First-principles data

crystal	space group	functional	result
SbICl4	P1, No. 1	r²SCAN+rVV10	energy separation between the two highest valence bands 0.38 eV
Tl2ReCl6	Fm-3m, No. 225	r²SCAN+rVV10	valence-band separation E_v1 − E_v2 within the VBM spin channel 0.01 eV